First-principles data

r²SCAN gives Si on the Al site at the Σ3 (111)[1-10] symmetric tilt grain boundary of CsCl-type RuAl (solute concentration per unit boundary area: 1.62 nm⁻²) (remark: not checked against measurements; the solute's site lies off the boundary plane) an energy of segregation from the same kind of site in bulk RuAl to the most stable site (negative if bound) of 0.06 eV.